Within r2SCAN+D4, the (10-11) Cu2HfBr6 surface (space group R-3) is found to have an ionization energy of 6.07 eV.
MgZnCr2O8 (space group C2/m) was studied in r2SCAN, where its volume equals 12.0 Å³ per atom.
LaAu (space group Cmcm) was studied in PBEsol, where its formation energy equals -0.79 eV per atom.
Si: silicon with 1 C and 2 Si added, structure ba9000 was studied in PBEsol, where its energy from the start equals -0.23 eV.
Within r2SCAN, lanthanum oxysulfate (space group C2/c) is found to have an energy above competing phases of -121 meV/atom.
Within PBE, ZrIr (space group Pm-3m) is found to have a formation energy of -0.78 eV per atom.
Within r2SCAN+rVV10, copper thiophosphate (space group I-42m) is found to have a magnetic moment of 0.00 μB per atom.
Within r2SCAN, Fe2PdCuSb2 (space group Pmma) is found to have a density of 8.80 g/cm³, an energy above competing phases of 116 meV/atom, a cohesive energy of 3.79 eV/atom and a states at Fermi level of 0.44 per eV per atom.